First-principles data

| Compound | Symmetry | System | Theory | Remark | Result |
|---|---|---|---|---|---|
| gaseous BF3(PMe3) | - | name: trifluoro(trimethylphosphine)boron | PBE0-D3(BJ)//ωB97X-D3(BJ) | not checked against measurements | IE_v 10.00 eV; adiabatic ionisation energy (cation relaxes to weakly associated fragments) 8.23 eV |
| wurtzite GaN with Sc on 16.7% of the cation sites | - | (0001) film at +3% biaxial strain, one quasi-random Ga40Sc8N48 cell | r²SCAN | not checked against measurements | longitudinal wave velocity along the c axis at constant electric displacement 7.18 km s⁻¹ |
| gas-phase dissociative ionization e⁻ + HfCp2H → HfCpH⁺ + Cp + 2 e⁻ | - | - | ωB97M-V//ωB97X-D3(BJ) | not checked against measurements | thermochemical reaction threshold ΔE(0 K) 11.10 eV |
| amorphous SiO2 with 4.1 OH per nm² | - | reaction O-[C3H9Si]* + InMe3 → O-InMe2* + [C3H9Si]Me (InMe3 = trimethylindium) at a full inhibitor layer of (dimethylamino)trimethylsilane (bound by SiMe3(NMe2) + H* → SiC3H9* + C2H7N; 2.8 per nm²), 1.45 nm² cell, gas at 10 Pa | transition-state theory on rev-vdW-DF2//r²SCAN+rVV10 | not checked against measurements; one patch of a glass that a learned potential made; the slab has a lower form; with estimated vibrations | log10 of the net rate per site in s⁻¹ at 150 °C, ignoring competing reactions -23.6; log10 of the net rate per site in s⁻¹ at 250 °C, ignoring competing reactions -19.6; log10 of the net rate per site in s⁻¹ at 350 °C, ignoring competing reactions -16.9 |
| clean (110) facet of W | - | MoO2Cl2 adsorbed on a full inhibitor layer of 3-hexyne (bound by hexyne → C6H9* + ½ H2; 3.4 per nm²), less one molecule per cell,, cell footprint 1.48 nm² | optB88-vdW//r²SCAN+rVV10 | not checked against measurements | molecular adsorption energy (negative if bound) -4.31 eV |
| dissociation step *CH2NH → *CH2 + *NH on the (100) facet of HfN terminated by both Hf and N | - | - | RPBE//rev-vdW-DF2 | the program warned about an electronic state | barrier height from the adsorbed reactant to the transition state 1.24 eV; ETS relative to the gas-phase reactant -0.21 eV |
| the 180° domain wall on (21-30) in wurtzite AlP | - | an IDB* with a kink every 2½ cells, whose step moves those kinks, at +3% biaxial strain across the polar axis | PBEsol | not checked against measurements | wall energy 178.3 mJ/m²; barrier to domain-wall propagation by one step, whole wall moving together 127.9 mJ/m²; polarization change from one side of the DW to the other 172.6 μC cm⁻² |
| ion-pair production in the gas phase (e + SnCl4(NH3) → SnCl3(NH3)⁺ + Cl⁻ + e) | - | - | PBE0-D3(BJ)//ωB97X-D3(BJ) | not checked against measurements | thermochemical reaction threshold ΔE(0 K) 6.85 eV |
| Si(CH3)3(OH)* fragmentation step giving Si(CH3)2(OH)* + CH3* on an Ru(0001) slab | - | - | rev-vdW-DF2 | not checked against measurements | energy of reaction with all species adsorbed separately -0.86 eV |
| aqueous conversion of [PbCl2(H2O)] (trigonal pyramidal, singlet) to [PbCl2(H2O)2] (seesaw, singlet) | - | balancing H2O in the liquid state | ωB97M-V/SMD//B3LYP-D4 with 12 explicit outer waters and a learned potential's vibrations | not checked against measurements; unsure by about 10 kJ/mol | change in standard Gibbs free energy at 25 °C 6.0 kJ/mol |
| O-covered Mo(110) (0.50 ML, threefold sites, 2×1) | - | In atom (bonded to 3 C, and to O of the surface) of intact adsorbed InMe3, adsorbate coverage of 0.89 per nm² | PBEsol ΔSCF on r²SCAN+rVV10 geometries | its lab check passed, but had no case like this; its calibration, in a metal, may not carry over; at best metastable, as a reacted form is lower | indium 3d5/2 electron binding energy below the Fermi level after calibration against a single experimental peak 443.53 eV |
| the reaction HI* → H* + I* on Si-terminated NiSi2(111) | - | - | harmonic transition-state theory on rev-vdW-DF2 | this method missed its lab check on barriers | log₁₀ of the forward rate constant kf (s⁻¹) at 200 °C 11.5; log₁₀ of the forward rate constant kf (s⁻¹) at 300 °C 11.6; log₁₀ of the forward rate constant kf (s⁻¹) at 400 °C 11.8; log10 of the backward rate constant in site⁻¹ s⁻¹ at 300 °C and unit coverages 0.5; log10 of the reactive uptake coefficient per gas-surface collision at T = 300 °C -0.8 |
| hydrogen substituting for oxygen (H_O) in a-InGaZnO4 at a low density of 5.53 g/cm³ | - | Fermi energy set to the CBM, with respect to ½O2 and ½H2 | HSE06 | a learned potential made the glass; not checked against measurements | std. dev. of formation energy over sites, q = +1 0.39 eV |
| SiO2 on Si(001) under 1.5% biaxial compression | - | Si atom (bonded to 1 H at 1.46 Å, 2 O at 1.62 to 1.76 Å and 1 Si at 2.31 Å; bonded to the added H; 0.2 Å into the Si from the interface) at interstitial H (charge +1; 0.5 Å into the amorphous SiO2 from the interface) in a stack | r²SCAN ΔSCF on HSE06 geometries | atoms' shifts narrowly missed their lab check; one small model of the interface; includes a wider rearrangement of the stack; the frozen core made Si's shifts 12% too large in test molecules | Si 2p BE shift vs. the same atom without the defect 0.64 eV |
| S/Ir(111) with 3.9 S atoms nm⁻² adsorbed on the originally clean surface | - | removal of one surface atom as Ir(g), simulation cell with a 0.76 nm² cross-section parallel to the surface | RPBE//r²SCAN+rVV10 | not checked against measurements; an upper bound | ΔE_rem (minimum over sites found, any ligands supplied by the surface) 8.03 eV |
| 4H-SiC | P63mc | B on Si's site next to B on Si's site, in its lowest form at each charge | r²SCAN | not checked against measurements | trap level Et − Ev (−/0) 0.63 eV; d(ET − EV)/dp, 0/-1 level -3 meV/GPa; linear pressure coefficient of E_CBM − ε(0/-1) 6 meV/GPa |